How well do first-principles methods describe Na4MgGe2Se6 (C2)?

### Band gap
| source | value | notes |
|---|---|---|
| DD-RSH-CAM with spin-orbit coupling | 3.64 eV | calculated |
| M05 | 3.82 eV | calculated |
| DFT (r2SCAN) | 2.32 eV | calculated |
| r2SCAN+rVV10 | 2.59 eV | calculated |
| hybrid DFT (HSE06) | 2.85 eV | calculated |
| LAK | 2.63 eV | calculated |
| DFT-PBEsol | 1.88 eV | calculated |
| expt. | 2.53 eV | - |